DFT results

With DFT (PBEsol), we obtain for a neutral La monovacancy in La2Pt4AlGe3 in P-4m2 (30-atom host supercell) a mean density of states in a window of roughly ±0.4 eV centred on EF of 0.552 states/eV per atom.
With DFT (r2SCAN), we obtain for a (11-20)-oriented surface of PtCu2Al2 in P3m1 (thickness t = 6.1 Å) a surface formation energy of 1.44 J/m2.
With hybrid DFT (HSE06), we obtain for a (110)-oriented surface of MgSc3Pd2 in P4/mmm (thickness t = 9.5 Å) (remark: doubtful: it includes the strain energy of another functional's geometry) a surface formation energy of 1.24 J/m2.
Calculations on HfPtPd2 in I4/mmm with r²SCAN+D3(BJ) yield a calculated band gap Eg of 0.00 eV.
With HISS, we obtain for a (100)-oriented surface of MgCd2S2Se in Imm2 (thickness t = 10.4 Å) a calculated band gap Eg of 3.28 eV.
Calculations on a (10-10)-oriented surface of Mg3Y3IrPt2 in P-62m (thickness t = 6.3 Å) with r²SCAN+D3(BJ) yield a work function of 3.28 eV.
With DD-RSH-CAM, we obtain for neutral I on the In site in K2NaInI4 in P2/m (32-atom host supercell) (remark: doubtful) a calculated widest DOS gap near the Fermi level EF of 2.647 eV.
With r²SCAN+D3(BJ), we obtain for a Sn substitutional on Si in wurtz-stannite Cu2HgSiS4 (on 1 of 4 sublattice sites) (remark: doubtful: it includes the strain energy of another functional's geometry) a substitution energy E_sub of 1.13 eV.
With DFT (PBEsol), we obtain for Si substituting for As (site 1 of 2) in In8N3As5 in I-4m2 (1 in 10) a mean density of states in a window of roughly ±0.4 eV centred on EF of 0.251 states/eV per atom.
With DFT (r2SCAN), we obtain for the (100) surface of BaVNiP2 in I-4m2 (3.9 Å film) a maximum spin magnetic moment on a single atom of 1.238 μB.
Calculations on a (110)-oriented surface of NbWGe4 in C2/m (thickness t = 9.3 Å) with SCAN (remark: doubtful: it includes the strain energy of another functional's geometry) yield a surface formation energy of 1.86 J/m2.
With r²SCANh, we obtain for a Ge substitutional on Pb (next to 3 S and 3 Te) in Pb7S2Te5 in P-1 (on 1 of 14 sublattice sites) (remark: doubtful: the cells may differ in a second way, such as a distortion that only some of them made, so their differences needn't come from the stated change) a calculated widest DOS gap near the Fermi level EF of 1.406 eV and a calculated energy of the lowest unoccupied state relative to the highest occupied state of 1.406 eV.
Calculations on neutral Li on the Te site in a sheet of Li2TeI6 (63-atom host supercell) with DFT (LDA) yield a net spin magnetisation per cell of 3 μB and a maximum spin magnetic moment on a single atom of 0.346 μB.
Calculations on a (100)-oriented surface of dicobalt germanide in Pnma (thickness t = 4.9 Å) with HISS (remark: doubtful) yield a work function of 4.49 eV.
With r²SCAN+D3(BJ), we obtain for a Sb substitutional on Se (next to 3 Hf) in HfZrSe2Te2 in P-3m1 (on 1 of 16 sublattice sites) a cell length a of 3.872 Å, a length of lattice vector c of 26.02 Å, a mean distance between the dopant and its 3 nearest neighbours of 2.850 Å and a relative variation of the volume per atom of -0.180 %.
Calculations on In substituting for W in WV2O6 in P42/mnm (1 in 4) with DFT (r2SCAN) yield a mean density of states in a window of roughly ±0.4 eV centred on EF of 0.318 states/eV per atom, a spin polarisation near the Fermi level of 98.73 %, a net spin magnetisation per cell of 13 μB and a maximum spin magnetic moment on a single atom of 1.532 μB.